Computed values

gaseous W(CO)3(N2)⁺, doublet, cation of: tricarbonyl(dinitrogen)tungsten by ωB97X-D3(BJ) → largest C-W-N angle 175 degrees
gaseous W(CO)4(NCMe)⁺, doublet, cation of: (acetonitrile)tetracarbonyltungsten by ωB97X-D3(BJ) → largest C-W-N angle 163 degrees